Computed values

Li5SbO4 [C2/m]; DFT-r2SCAN; mean atomic volume: 11.0 Å3/atom
MgCoNi$_3$O$_8$ [R$\bar{3}$m], +1.5% biaxial strain in the (11-20) plane; DFT (LDA); calculated energy band gap: 0.00 eV
WVS4 [Cm], on the lattice of WMoS4; r2SCAN+D3(BJ); average DOS within approximately ±0.2 eV of the Fermi level: 0.435 states/eV per atom
ZnTi2Te4 [C2/m]; optB88-vdW (remark: doubtful: it includes the strain energy of another functional's geometry); E$_f$: -0.56 eV atom⁻¹
Co$_3$GaAl$_2$In [C2/m]; SCAN+rVV10; net spin moment: 0.17 μ_B/atom
NbRu$_3$ [I4/mmm], -3.6% uniaxial strain along [001]; DFT (LDA); mean atomic volume: 14.0 Å3/atom
Na2PtS2 [Immm], +0.8% uniaxial strain along [010]; DFT-r2SCAN; mean atomic volume: 19.9 Å3/atom
V3Ga [P63/mmc]; MACE-MPA-0 (machine-learned potential) (remark: without LO-TO splitting); highest phonon wavenumber at q = 0 (without LO–TO splitting): 165 1/cm